DFT results

Crystal & Method & Remark & Result \\
\hline
a single Rh adatom at a B step (with a triangular microfacet) of Ru(0001) & transition-state theory on r²SCAN+rVV10 with PBEsol's prefactor & this method missed its lab check on barriers; the program warned about an electronic state; the slab's magnetism may be an artefact; the prefactor is assumed, and may be tenfold off & push-out rate per path for descending the step at 25 °C 40 s⁻¹; push-out rate per path for descending the step at 100 °C 6300 s⁻¹; push-out rate per path for descending the step at 250 °C 2e+06 s⁻¹; push-out rate per path for descending the step at 400 °C 5e+07 s⁻¹ \\
one adsorbed gold atom at a step with a triangular microfacet (B type) on the (111) surface of copper & transition-state theory on PBEsol with r²SCAN+rVV10's prefactor & the same calculation in r2SCAN+rVV10 missed its lab check on barriers; the prefactor is assumed, and may be tenfold off & push-out rate per path for descending the step at 25 °C 3.6e+08 s⁻¹; push-out rate per path for descending the step at 100 °C 1.8e+09 s⁻¹; push-out rate per path for descending the step at 250 °C 1.2e+10 s⁻¹; push-out rate per path for descending the step at 400 °C 3.2e+10 s⁻¹ \\
one adsorbed iridium atom at a step with a triangular microfacet (B type) on the (111) surface of rhodium & transition-state theory on PBEsol & the same calculation in r2SCAN+rVV10 missed its lab check on barriers; the adatom is metastable, as it's lower once it enters or rearranges the surface; the prefactor is assumed, and may be tenfold off; only a scale, as the barrier is under 3 kT & push-out rate per path for descending the step at 100 °C 1.4e+11 s⁻¹; push-out rate per path for descending the step at 250 °C 3e+11 s⁻¹; push-out rate per path for descending the step at 400 °C 4.6e+11 s⁻¹ \\
isolated Ir adatom at an Cu-alloyed B-type step edge on Ir(111) (Cu in alternate edge sites) & transition-state theory on r²SCAN+rVV10 & this method missed its lab check on barriers; the adatom is metastable, as it's lower once it enters or rearranges the surface; the added element's arrangement is assumed; the prefactor is assumed, and may be tenfold off & push-out rate per path for descending the step at 25 °C 3200 s⁻¹; push-out rate per path for descending the step at 100 °C 190000 s⁻¹; push-out rate per path for descending the step at 250 °C 2.1e+07 s⁻¹; push-out rate per path for descending the step at 400 °C 2.8e+08 s⁻¹ \\
Mo self-adatom at a close-packed step on Mo(110), Co impurities filling alternate edge positions & transition-state theory on RPBE with PBEsol's prefactor & the same calculation in r2SCAN+rVV10 missed its lab check on barriers; the added element's arrangement is assumed; the prefactor is assumed, and may be tenfold off & push-out rate per path for descending the step at 25 °C 9.4e+06 s⁻¹; push-out rate per path for descending the step at 100 °C 1.1e+08 s⁻¹; push-out rate per path for descending the step at 250 °C 1.9e+09 s⁻¹; push-out rate per path for descending the step at 400 °C 9.1e+09 s⁻¹ \\
single Mo adatom at a close-packed step of fcc Co(100) & transition-state theory on RPBE & the same calculation in r2SCAN+rVV10 missed its lab check on barriers; the adatom is metastable, as it's lower once it enters or rearranges the surface; the prefactor is assumed, and may be tenfold off & push-out rate per path for descending the step at 25 °C 2200 s⁻¹; push-out rate per path for descending the step at 100 °C 140000 s⁻¹; push-out rate per path for descending the step at 250 °C 1.6e+07 s⁻¹; push-out rate per path for descending the step at 400 °C 2.2e+08 s⁻¹ \\